DFT results

Sn3Ba4O10 in I4/mmm, Pb_Sn defect (site 2 of 2), 1 in 6 / optB88-vdW (remark: doubtful: it includes the strain energy of another functional's geometry) / substitutional energy: 2.2 eV
SnGe5SeTe5 in P1, Bi_Ge defect (site 4 of 5), 1 in 10 / SevenNet-0 (machine-learned potential) / substitutional energy: -0.1 eV
Sc8GeAs5 in I-4, Sb_As defect (site 1 of 2), 1 in 10 / SCAN+rVV10 (remark: doubtful: it includes the strain energy of another functional's geometry) / substitutional energy: 1.1 eV
C15 ZrMo2 in Fd-3m, Nb substituting for Zr, 1 in 8 / MACE-MPA-0 (machine-learned potential) / substitutional energy: 0.5 eV
PtSbSe in P3m1, Ge_Sb defect, 1 in 9 / PET-OMAD-S (machine-learned potential) / substitutional energy: 0.5 eV
GaMn2InO6 in R3, Cl_O defect (3-fold site), 1 in 24 / DFT (PBEsol) / substitutional energy: 3.2 eV
In3Cu8Hf in Cm, Ag_In defect (next to 12 Cu, 3 Hf and 1 In), 1 in 9 / r²SCAN+SOC (remark: doubtful: it includes the strain energy of another functional's geometry) / substitutional energy: -0.1 eV
Al2Ga5InN8 in P-4m2, S_N defect (next to 1 Al and 3 Ga), 1 in 16 / DFT (r2SCAN) (remark: doubtful) / substitutional energy: 2.0 eV
Zn4Cd4S7Te in Pm, Li_Zn defect (site 1 of 4), 1 in 8 / PET-OMAD-S (machine-learned potential) / substitutional energy: -0.4 eV
MoWTa2S8 in P-6m2, Sb_W defect, 1 in 4 / HSE06+D3(BJ) (remark: doubtful: it includes the strain energy of another functional's geometry) / substitutional energy: 5.3 eV
Zr5P2S4 in R-3m, Se_P defect, 1 in 6 / PET-OMat-S (machine-learned potential) (remark: doubtful: it includes the strain energy of another functional's geometry) / substitutional energy: 0.5 eV
SrAuAs in P-6m2, Hg substituting for Au (site 2 of 2), 1 in 12 / SevenNet-l3i5 (machine-learned potential) / substitutional energy: 0.6 eV
Si2CN4 in Pc, Cr substituting for Si, 1 in 8 / DFT (PBEsol) (remark: doubtful: it relaxed to a cell whose proportions differ from the given one's by over 8%) / substitutional energy: 3.0 eV
rubidium tetracyanoborate in I4_1/a, Ge_B defect, 1 in 4 / r²SCAN+rVV10 (remark: doubtful: the cell's symmetry or starting geometry may have kept it from a lower structure) / substitutional energy: 4.6 eV
ZrRhPdAu in Pmmm, Ag substituting for Pd, 1 in 8 / DFT (PBEsol) / substitutional energy: 1.7 eV
calcium silicon nitride in Pna2_1, S_N defect (site 2 of 2), 1 in 16 / SevenNet-0 (machine-learned potential) / substitutional energy: 0.9 eV
SnMoNb6 in Pm-3, Pb_Sn defect, 1 in 4 / DFT (PBEsol) / substitutional energy: 1.1 eV
hexagonal Sb2Te in P-3m1, In substituting for Sb (site 2 of 3), 1 in 24 / hybrid DFT (HSE06) (remark: doubtful: it includes the strain energy of another functional's geometry) / substitutional energy: -0.6 eV
AlAuLu in P31m, Y_Lu defect, 1 in 9 / r²SCAN+rVV10+SOC (remark: doubtful: it includes the strain energy of another functional's geometry) / substitutional energy: 0.0 eV
fluorite-type In2Pt, Mo_Pt defect, 1 in 8 / PET-OMAD-S (machine-learned potential) / substitutional energy: 3.7 eV
YB2C in Pbam, P_B defect (next to 1 B and 2 C), 1 in 16 / DFT (r2SCAN) / substitutional energy: 1.4 eV
Zn3SSe2 in Cm, Sb_Se defect (site 1 of 4), 1 in 12 / r²SCAN+D3(BJ)-ATM / substitutional energy: 2.9 eV
γ-trigermanium tetranitride in Fd-3m, Rh_Ge defect (4-fold site), 1 in 12 / DFT (r2SCAN) / substitutional energy: 3.8 eV
Ga2Au2Y in Cmme, Si_Ga defect (4-fold site), 1 in 12 / DFT (r2SCAN) / substitutional energy: 0.4 eV
Cu2AsO4 in I41/amd, P substituting for As, 1 in 4 / r²SCAN+D3(BJ) (remark: doubtful: it includes the strain energy of another functional's geometry) / substitutional energy: -3.6 eV
HgZnSTe in P2, Sb substituting for Te (next to 1 Hg and 3 Zn), 1 in 6 / HSE06+D3(BJ) (remark: doubtful: it includes the strain energy of another functional's geometry) / substitutional energy: 1.7 eV
Sn3Ge4Si5 in Pm, Pb_Si defect (site 3 of 5), 1 in 10 / r²SCAN+rVV10 / substitutional energy: 0.7 eV
RbZn4P3 in R-3m, S substituting for P (4-fold site), 1 in 12 / hybrid DFT (HSE06) (remark: doubtful: it includes the strain energy of another functional's geometry) / substitutional energy: -0.4 eV
defect pyrochlore KNbO3, rubidium-for-potassium substitution, on 1 of 8 sublattice sites / BEEF-vdW (remark: doubtful: it includes the strain energy of another functional's geometry) / substitutional energy: 0.2 eV
molybdenum mononitride in P6_3/mmc, Rh_Mo defect (site 1 of 2), 1 in 16 / optB86b-vdW (remark: doubtful: it includes the strain energy of another functional's geometry) / substitutional energy: 2.1 eV
layered perovskite SRO214 in I4/mmm, Na_Sr defect, 1 in 10 / vdW-DF2 (remark: doubtful: it includes the strain energy of another functional's geometry) / substitutional energy: 3.3 eV
chalcopyrite silver aluminium diselenide, Te_Se defect, 1 in 16 / hybrid DFT (HSE06) / substitutional energy: 0.7 eV